Computed values

| formula | space group | system | method | remark | result |
|---|---|---|---|---|---|
| gas-phase reaction Al(iPr-amd)I2 → Al(CH3CH(CH3)NC(CH3)NCHCH3)I2 + CH3 | - | iPr-amd: N,N'-diisopropylacetamidinate | a collision-limit estimate on ωB97M-V//PBE0-D3(BJ) with Lindemann falloff | not checked against measurements | log10 of the upper limit to the rate constant in s⁻¹ at 300 °C in 100 Pa of N2 -10.1 |
| gas-phase reaction SiI3N(C(CH3)(NCH(CH3)2))(CH(CH3)2) → CH3CH(CH3)NC(CH3)NC(CH3)CH3 + SiHI3 | - | - | r2SCAN+rVV10//PBE0-D3(BJ) | not checked against measurements | enthalpy of reaction at 298 K 166.8 kJ mol⁻¹ |
| NbIrSi | Pnma | r2SCAN structure, axes b < a < c | LAK + Boltzmann transport with a constant mean free path | not checked against measurements | [ρ(B) − ρ(0)]/ρ(0) (orbital, B ⊥ J, mean of three axes, Bλ = 100 T nm) 2.0 %; [ρ(B) − ρ(0)]/ρ(0) (orbital, B ⊥ J, mean of three axes, Bλ = 1000 T nm) 76 %; ordinary (orbital) longitudinal magnetoresistance averaged over three axes at a field–mean-free-path product of 100 T nm 0.90 %; ordinary (orbital) longitudinal magnetoresistance averaged over three axes at a field–mean-free-path product of 1000 T nm 21 % |
| baddeleyite-type HfO2 | - | La–vacancy defect pair (La_Hf–V_O), on the O site with 3 Hf neighbours at a mean 2.08 Å, net spin 1 μB at charge 0 and 0 μB at charge -1 | DD-r2SCAN | such barriers missed their lab check, and real ones can be far lower | Eb,n (classical, CC diagram, q = 0 before capture) 0.09 eV; ΔEb for e⁻ capture (Marcus), initial charge state 0 0.07 eV |
| V_O + F near the interface of a-HfO2 on a-InGaZn4O7 | - | 1.8 Å into the amorphous HfO2 from interface 1 | DFT (r2SCAN) | one site in one model; the defect moves or rebonds away from this site; a lower structure may be missing; not checked against measurements | fluorine binding energy (positive when bound, relative to the free atom) for EF at the top of the valence band of amorphous InGaZn4O7 2.76 eV; dissociation energy for release of a free F atom, EF at midgap of a-InGaZn4O7 3.42 eV; binding energy of F relative to a free F atom (positive if bound), Fermi level at the CBM of amorphous InGaZn4O7 4.08 eV |
| wurtzite Al0.67Sc0.33N co-doped with Ti on 4.17% of cation sites and C on 4.17% of anion sites | - | stress-free, one quasi-random Al30Sc16Ti2C2N46 cell | HSE06 on r2SCAN+rVV10 geometries | this method missed its lab check | calculated energy band gap (counting any defect levels) 3.84 eV |
| reaction Ru(cyclo[C(CH(CH2)(CH3))CHCHC(CH3)CHCH])* → Ru* + cyclo[C(CH(CH2)(CH3))CHCHC(CH3)CHCH]* on Ru(10-15) | - | - | RPBE//rev-vdW-DF2 | this method puts whole depositions too far uphill | ΔE_rxn (species adsorbed separately) 0.03 eV |
| H interstitial in amorphous In-Zn-O (In:Zn = 2:1) | - | charge -1, as a hydroxyl whose O is bonded to Zn at 1.98 Å, In at 2.21 Å, with the next O 1.91 Å from H | DFT (r2SCAN) | a learned potential made the glass; this method's wavenumbers just missed their lab check | harmonic wavenumber of the O–H stretching mode 3433 cm-1; O–H bond distance 0.980 Å; H Bader charge 0.58 e |